DFT results

Co3N (P6322)
functional: WC
magnetic moment: 0.66 μ_B/atom

MgAg2SiSSe3 (Cm)
functional: DFT-PBEsol
cell volume per atom: 23.6 Å^3/atom

rocksalt TaC, ε_[111] = +1.5%, uniaxial
functional: DFT (LDA)
lowest optical-branch frequency at the BZ center (negative for an imaginary mode): 561.0 1/cm

MoHf (Fd-3m, no. 227)
functional: DFT-PBEsol
cell volume per atom: 17.6 Å^3/atom